Simulation summary

formula & space group & case & method & hole effective mass mh* harmonically averaged over directions [m0] & E_strain [meV atom⁻¹] & uniaxial stress σ (positive in tension) [GPa] \\
\hline
MoWSe4 & P-3m1 & +1.2% uniaxial strain along [11-20] & GFN1-xTB (tight binding) & 0.753 & 1.252 & 1.700 \\